| crystal | space group | case | theory | remark | result |
|---|---|---|---|---|---|
| amorphous oxide with a metal composition of In:Ga:Zn = 3:1:1 | - | Ga atom (with a share of the trapped electrons; neighbours O at 1.87, 1.94 and 2.11 Å; nearest metal Zn at 2.33 Å; 1.09 Å from the defect) at an O vacancy with one H 3.9 Å away (charge -1; as H on metal; the missing O was bonded to 2 In and 1 Zn; the metals nearest to the vacant site are Ga at 1.1 Å, Zn at 1.8 Å, Zn at 2.0 Å, In at 3.3 Å and Zn at 3.4 Å) | LAK on r2SCAN geometries | such values missed their lab check; a learned potential made the glass; it may ionize in a larger cell; metals trap two of the electrons, and in HSE06 such forms are almost never as stable as charge +1; the sign means little, as η is near 1 | ⁷¹Ga C_Q 36.3 MHz; electric field gradient asymmetry parameter 0.99 |
| Rh2Si | Pnma | cleavage on the (001) plane, Co2Si-type structure, axes b < a < c, cut between atomic planes 0.80 Å apart, with Rh outermost on both sides | r2SCAN | r2SCAN probably overstates the clean faces' magnetism | energy per unit area to pull the two half-crystals rigidly apart by 0.15 Å 0.146 J/m2; energy per unit area to pull the two half-crystals rigidly apart by 0.3 Å 0.480 J/m2; energy per unit area to pull the two half-crystals rigidly apart by 0.45 Å 0.893 J/m2; energy per unit area to pull the two half-crystals rigidly apart by 0.52 Å 1.095 J/m2; energy per unit area to pull the two half-crystals rigidly apart by 0.6 Å 1.327 J/m2; energy per unit area to pull the two half-crystals rigidly apart by 0.8 Å 1.885 J/m2 |
| ZnO:Pb (P63mc, [Pb] = 1.2×10²¹ cm⁻³, 2.78% of Zn sites) | - | periodically doped with neutral impurities, r2SCAN cell parameters from before doping, excluding SOC | TASK on r2SCAN geometries | not checked against measurements | VBM energy of the doped crystal relative to the pristine VBM, after alignment at the host cores 0.020 eV; VBM spectral weight 93 %; Pb contribution to the valence band maximum 0.1 % |
| β-Si3N4(0001) with 6.0 × 10¹⁴ OH/cm² and 6.0 × 10¹⁴ NH/cm² | - | etch step (*N)2(*NH)Si(OH) + HF(g) + NH3(g) → (*N)2SiF(OH)···*NH2 + NH3(g) (HF adding across the Si-N back bond (to *NH), with NH3 as the proton's relay), 1.50 nm² supercell | RPBE//r2SCAN+rVV10 | r2SCAN+rVV10 missed its lab check on barriers; a higher saddle may lie on the way; a lower path may exist; a proton is already shared or passed in the adsorbed state; the saddle covers only a later part of the step; the surface is metastable, as it has a lower form | energy barrier from the adsorbed reactants to the transition state 1.62 eV; effective activation energy Ea,eff (largest rise from any state to any subsequent state, desorption included) 1.73 eV |
| initially bare α-quartz SiO2(0001), closed by siloxane bridges, after replacing 2.8 O per nm² by S | - | surface unit cell of 1.44 nm² | RPBE//r2SCAN+rVV10 | - | modification-induced vacuum level shift, measured against the potential deep inside the slab -0.09 eV |
| an In vacancy near the interface of Al2O3 on In-terminated InP(001) | - | 1.2 Å into the InP from interface 1, the upper cation-terminated (001) face of InP against Al2O3, at a site bonded to 2 O + 2 P | HSE06 | one site in one model; one charge is only metastable; this method missed its lab check | thermodynamic charge-state transition energy (-1/-3) measured from the valence band top of amorphous Al2O3 3.40 eV; EC − Et (-1/-3, a-Al2O3) 2.04 eV; thermodynamic charge transition level ε(-2/-3) referenced to the InP valence band maximum 1.62 eV; trap depth below the InP conduction band edge, -2/-3 transition -0.30 eV; thermodynamic charge-state transition energy (-2/-3) measured from the valence band top of amorphous Al2O3 3.35 eV; EC − Et (-2/-3, a-Al2O3) 2.09 eV |
| hexagonal BN | - | (H_i–B_N) defect complex, at the measured lattice, charge +1, atom: N with 3 B at 1.40 to 1.48 Å, 2.2 Å from the defect | r2SCAN ΔSCF | such values missed their lab check | N 1s binding energy shift with respect to the pristine bulk 1.34 eV; initial-state contribution to the N 1s core-level shift relative to the perfect crystal 1.59 eV; final-state contribution to the N 1s core-level shift relative to the perfect crystal -0.25 eV |
| amorphous oxide of In and Ga in the atomic ratio 1:5 | - | Ga atom (bonded to 5 O at 1.87 to 2.18 Å), melt-quench model no. 4, without defects | r2SCAN with semicore states | such values missed their lab check; a learned potential made the glass | ⁷¹Ga C_Q -20.1 MHz |
| P21/c monoclinic phase of HfO2 with K dopants at 6.25% of cation sites and charge-neutralizing O vacancies at 4.69% of sites | - | cell and ions relaxed to zero stress, single Hf30K2O61 SQS cell | LDA | not checked against measurements; the polar phase is strongly distorted | energy relative to the polar orthorhombic Pca2_1 phase -36.1 meV per formula unit |
| Ru(0001) surface with a (2×2) overlayer of O in hcp hollows at 0.25 ML coverage | - | band of the antisymmetric Ru-C stretch of CH bonded to two C and Ru (mixed with the skeletal bend at CH bonded to two C and Ru; the higher in wavenumber of 2 such; one mode per cell) at the reacting site after the step RuCp2 → C10H9Ru* + H* (RuCp2 dissociates at a C-H bond of a ring), 1.0 nm² supercell | rev-vdW-DF2 | such values missed their lab check in r2SCAN+rVV10; the product may have lower forms | ω_harm 452 cm^-1 |
| MoI4* + SiCl3* → MoI3* + SiCl3I* on Mo5Si3(110) (Si termination) | - | - | r2SCAN+rVV10//rev-vdW-DF2 | the same calculation in rev-vdW-DF2 missed its lab check; only an estimate, as no saddle converged | transition-state energy relative to the separately adsorbed reactants 2.91 eV |
| Ru2 cluster on H-terminated Si(111) (one H per top Si atom) | - | energetically lowest form found, including reactive binding to the surface | r2SCAN+rVV10 | an atom lies within the surface; the lowest form lies wholly beneath the top layer; it reacts with the surface, and a lower structure may well be missing | d_min(Si_surf) 2.38 Å; E_adh (vs. isolated cluster at its as-adsorbed geometry, positive if bound) 8.79 eV |
| perovskite (BaZrO3)_8 cell with Sc occupying 1 and Nb occupying 1 of the Zr positions | - | stress-free C2/m cell, most stable atomic arrangement found | r2SCAN+rVV10 | not checked against measurements; its symmetry isn't settled | O weight at the valence band maximum (VBM) 0.99; niobium character of the conduction-band-edge states 0.51; zirconium character of the conduction-band-edge states 0.37; oxygen character of the conduction-band-edge states 0.09 |
| the gas-phase ligand exchange CrO2Cl2 + AlH(CH3)2 → CrH(O)2Cl + Al(CH3)2Cl | - | - | PBE0-D3(BJ)//ωB97X-D3(BJ) | not checked against measurements; one step's saddle wasn't found in DFT | enthalpy of the singlet transition state for step 1 of 2 relative to the separated reactants at 298 K -20.7 kJ/mol |
| H2 adsorbate on the CoAl(110) slab with mixed Al–Co termination and a pre-existing Al adlayer of 14.3 atoms/nm² | - | 0.91 nm² surface supercell | r2SCAN+rVV10//rev-vdW-DF2 | the same calculation in rev-vdW-DF2 missed its lab check on clean surfaces; an adsorbed state may be short-lived; it may split as it lands; the slab's lower magnetic state isn't used | coverage-induced change in adsorption energy from the clean surface (positive if weaker) -0.01 eV |
| atomic Cl adsorbed on Co/Si-terminated CoSi(100) precovered with 1.3 iPr-amd per nm² | - | 1.56 nm² cell, iPr-amd: N,N'-diisopropylacetamidinate | optB88-vdW//rev-vdW-DF2 | the same calculation in rev-vdW-DF2 missed its lab check on clean surfaces | E_ads (negative if bound) -3.53 eV |
| Bi monomer on Mo(211) | - | - | transition-state theory on r2SCAN+rVV10 | this method missed its lab check on barriers; the slab's magnetism may be an artefact | k_hop,2 per path, second-easiest direction (T = 25 °C) 3.7e-13 s⁻¹; k_hop,2 per path, second-easiest direction (T = 100 °C) 3.2e-08 s⁻¹; k_hop,2 per path, second-easiest direction (T = 250 °C) 0.013 s⁻¹; k_hop,2 per path, second-easiest direction (T = 400 °C) 18 s⁻¹ |
| amorphous Al2O3 capped with amorphous ZrO2 | - | Zr atom (bonded to 6 O at 1.98 to 2.79 Å; 2.3 Å from the defect's centre; 1.7 Å into the amorphous ZrO2 from the interface) at an O vacancy (charge +2; 1.8 Å into the amorphous ZrO2 from the interface) in a stack | HSE06 ΔSCF | atoms' shifts narrowly missed their lab check; one small model of the interface; includes a wider rearrangement of the stack | ΔEB(Zr 3d) referenced to the average line position inside the a-ZrO2 layer without the defect 0.72 eV |
| PbF2 (β polymorph), (111) surface | - | reaction Pb* + F* + HBr(g) → PbBr* + HF(g) at a top Pb atom (originally bonded to 7 F), surface unit cell of 1.35 nm² | HSE06-D3(BJ)//r2SCAN+rVV10 | not checked against measurements; may include a rearrangement of the surface | reaction energy of the ligand's uptake -0.52 eV |
| monoclinic O2Zr | - | (v_O–Y_Zr) defect complex, charge 0, spin 1/2, on the O site with 3 Zr at a mean 2.09 Å, about C1 symmetry, nucleus: O with 3 Zr at 2.05 to 2.20 Å, 3.77 Å from the atom with the most spin | r2SCAN on HSE06 geometries | - | eQV_zz/h at the ¹⁷O nucleus 0.90 MHz; net spin within the atom's Voronoi cell 0.034 electrons |
| reaction Al(hfac)I2* → Al(hfac)I* + I* on Al/Cu-terminated θ-CuAl2(101) | - | hfac: hexafluoroacetylacetonate | RPBE//rev-vdW-DF2 | the reactant is unbound in this method, so this means little | intrinsic activation energy of the surface step, from the adsorbed reactant 0.05 eV |
| gallium arsenide (GaAs) | - | (v_Ga–Te_As) defect complex, charge 0, spin 1, about C3v symmetry, nucleus: Ga with 4 As at 2.45 to 2.46 Å, 4.85 Å from the atom with the most spin, mean of 3 alike | HSE06 | the ground state is unsure; probably depends on the cell's size; the isotropic part lacks core polarization | ⁶⁹Ga isotropic hyperfine coupling -6.91 MHz; ⁶⁹Ga anisotropic hyperfine parameter b (A∥ = a + 2b) 0.15 MHz |
| Cu migration along the N-terminated Ir(111)/TiN(111) coincidence interface | - | coincidence-site match of 16:13 surface cells, θ = 13.9°, TiN strain 0.8%, 0.8% | PBEsol | the same calculation in r2SCAN missed its lab check; an idealized interface | Em of the Cu interstitial/interstitialcy along [-101] 1.75 eV; Em of the Cu interstitial/interstitialcy along [1-21] 1.75 eV |
| antipolar o-HfO2 (Pbca) with 6.25% Sr cation substitution compensated by 3.12% vacancies on the O sublattice | - | lattice-matched to the polar phase's (001) plane under -2% biaxial strain, own minimum-energy orientation, cation disorder from a single Hf30Sr2O62 SQS | r2SCAN+rVV10 | - | unit-cell volume per cation site 33.26 Å³; σ∥ (mean in-plane stress, tensile positive) -2.6 GPa |